Crystal, Space group, Case, Method, Remark, Theoretical bandgap energy [eV], expt.
Ag2CuIn2, C2/m, -1.5% biaxial strain in the (010) plane, WC, -, 0.00, -
tetragonal BaTiO3, P4mm, -, GW (G₀W₀@PBE), -, 3.33, band gap = 3.3 eV (n-type)
Co6TiSi4, P-6m2, -, WC, -, 0.00, -
Ca4As2HBr, R-3m, -, PBEsol, -, 1.35, -
trigonal ordered In0.875Ga0.125Sb0.625As0.375, "P3m1, trigonal", -, M06-2X, doubtful, 1.61, -
rhombohedral C3H12AlN, "R3m, rhombohedral", "+3.6% (11-20) biaxial strain, out-of-plane dimension fixed", DD-r²SCANH, -, 9.04, -
Li4SiGeS6, Cm, -, RS-DDH, -, 2.91, -
orthorhombic Ni2Te, "Cmcm, orthorhombic", -, optB86b-vdW, -, 0.00, -
triclinic C5H3ClN2O2, "P1, triclinic", at p = 8 GPa, rVV10, -, 1.98, -
SiAsS3, C2/m, -, LDA (VWN), -, 1.71, -
trigonal C3NbSi2, "P3m1, trigonal", at p = 9 GPa, r2SCAN, -, 0.00, -
CeFeGe2, Cmcm, -, optB86b-vdW, -, 0.00, -
rhombohedral CaCu4In2Sn, "R-3m, rhombohedral", -, HSE06, -, 0.00, -
tetragonal Au4In3Mn, "I4/mmm, tetragonal", -, PBEsol, -, 0.00, -
monoclinic AlCdCuSe3, "Cm, monoclinic", -, SG4, -, 0.24, -
orthorhombic ordered Al0.625Ga0.375N, "C222, orthorhombic", uniaxially strained by -0.75% along [100], DD-r²SCANH, -, 4.27, -
orthorhombic HgSSn, "Cmcm, orthorhombic", at p = 0.5 GPa, HSE06, -, 0.00, -
monoclinic Bi2CuFS3, "P2_1/m, monoclinic", "+2% strain along [010], no Poisson relaxation", r²SCAN0, doubtful, 1.36, -
orthorhombic O3PbZr, "Amm2, orthorhombic", "+1.5% strain along [001], no Poisson relaxation", DD-r²SCANH, -, 4.29, -
Cr5B3, I4/mcm, +0.75% biaxial strain in the (001) plane, HSE06, -, 0.00, "unstrained Cr5B3 (I4/mcm): band gap = 0 eV (metallic, no gap)"
GaN, Fmm2, -, HSE06, -, 1.91, "GaN (2H, P63mc): band gap = 3.39 eV (300 K)"
trigonal BaMoO8V2, "P-3m1, trigonal", -, LDA+U, -, 0.00, -
cubic Cu7Ge, "Fm-3m, cubic", -, LDA, -, 0.00, -
cubic Ca3CoO, "Pm-3m, cubic", spin-parallel state, HSE06, -, 0.00, -